Formula, Space group, Case, Functional, Average transverse strain [%]
La3FeAl2O9, P4/mmm, +1.5% uniaxial strain parallel to [001], GGA-PBE, -0.383
ScGe2NbO8, I-4, -1% uniaxial strain parallel to [001], GGA-PBEsol, 0.217